DFT results

[LDA] Cu6Se [R-3m, rhombohedral], in the unit cell of Pd6Se: calculated E_g = 0.00 eV
[revTPSS] Fe7Al [Fm-3m, cubic] (remark: doubtful: it includes the strain energy of another functional's geometry): formation energy from the elements = 0.02 eV/atom
[PBEsol] KLiCd3O4 [Cm, monoclinic]: calculated E_g = 0.71 eV
[HSE06] ZrSeTe [P3m1, trigonal]: density of states N(E) averaged over approximately E_F ± 0.2 eV = 0.147 states/eV per atom
[HSE06+D3] β-acetonitrile (C2H3N), external pressure of 3 GPa: longest N–neighbour distance in the first coordination sphere = 1.154 Å, (V − V_0)/V_0 = -16.40 %
[TM] Hf3ZrS5Se3 [P3m1] (remark: doubtful: it includes the strain energy of another functional's geometry): formation energy from the elements = -1.56 eV/atom
[HSE06] CsGeO6Br [P312, trigonal]: formation energy from the elements = -0.61 eV/atom
[HSE06] Mn6NiBi2 [P-62m, hexagonal], -1% equibiaxial strain in (10-10): cell volume per atom = 19.8 Å³ per atom
[vdW-DF-cx] Al2Si2O7 [P21/c, monoclinic]: calculated E_g (direct) = 5.171 eV
[SevenNet-0 (machine-learned potential)] Y4CdAuZn2 [Pmm2, orthorhombic], +0.75% equibiaxial strain in (100): E_strain = 0.620 meV per atom, half-trace of the in-plane stress tensor (compression negative) = 0.548 GPa
[PBEsol] Ba2Lu2O5 [Ima2, orthorhombic], (100) biaxial strain, ε_∥ = +1.5%, ε_⊥ = 0: electron effective mass m* = 0.46 m_e
[CHGNet 0.3.0 (machine-learned potential)] H8Zn3P2O12 [P21/c, monoclinic] (remark: without LO-TO splitting): highest optical phonon frequency at Γ = 3252 cm⁻¹